First-principles data

When the Ti-Co-Pd compound Ti6CoPd (#200) is calculated with MS-PBEl, the cell volume per atom is 15 Å³ per atom.
We ran SCAN on P2S2Se (R-3m) and found that its m_e* is 0.16 m0.
We ran MACE-MPA-0 (machine-learned potential) on the Fe-Co-Ni compound Fe2CoNi (#123) (remark: without LO-TO splitting) and found that its highest Γ-point phonon frequency is 248 cm⁻¹.
When C15H30InN3O3S3 (#2) (external pressure of 1.5 GPa) is calculated with HSE06+D3 (remark: doubtful: the cell isn't fully relaxed), the calculated bandgap is 5.0 eV.
When Na2SeCl2Br4 (#87) is calculated with r2SCAN, the m_e* is 0.88 m0.
We ran r2SCAN on NiPt5Cu4 (P4/mmm) and found that its C13 is 187.8 GPa, its C33 is 245.2 GPa, its C44 is 100.8 GPa, its maximum local spin moment is 1.066 μ_B, its ν_H is 0.348 and its polycrystalline P-wave velocity is 4.456 km/s.
When the Pd-Cd compound Pd7Cd (#225) is calculated with HSE06, the lowest Γ-point phonon frequency excluding acoustic modes (imaginary reported as negative) is 91.34 cm⁻¹.
When Ca4Ni4Al (C2/m) is calculated with r2SCAN+rVV10 (remark: doubtful), the mean density of states in a window of roughly ±0.2 eV centred on E_F is 0.483 states/eV per atom.
We ran PBEsol on the Mn-Co-Al-Ga compound MnCo3Al2Ga2 (#123) (P4/mmm ordering, 8% unlike pairs) and found that its cell volume per atom is 12 Å³ per atom.
We ran r2SCAN on ordered Zr0.75Ti0.25Se2 (#65) (+3% axial strain along [010] at fixed cross-section) and found that its energy relative to the unstrained structure is 9.923 meV per atom and its σ_uniaxial (tensile > 0) is 4.000 GPa.
When CdHfO3 (cadmium hafnium oxide) (#148) is calculated with HSE06, the calculated minimum direct band gap is 4.766 eV.
When MnBr2 (manganese bromide) (#12) is calculated with r2SCAN+D3(BJ), the cell volume per atom is 27 Å³ per atom.
We ran r2SCAN on ordered Cs0.5Rb0.5BrCl2 (#166) and found that its Hill shear modulus is 6.57 GPa, its E_Hill is 16.95 GPa, its C11 is 22.92 GPa, its C12 is 10.03 GPa and its C13 is 4.27 GPa.
When In2AlB2N5 (#160) is calculated with HSE06, the calculated bandgap is 1.8 eV.
We ran rev-vdW-DF2 on AlSF (#38) and found that its E_f is -1.9 eV per atom.
We ran PBEsol on the Cs-Cd-Bi compound CsCd4Bi3 (#123) (lattice parameters set to RbCd4Bi3 values) and found that its mean density of states in a window of roughly ±0.2 eV centred on E_F is 0.214 states/eV per atom.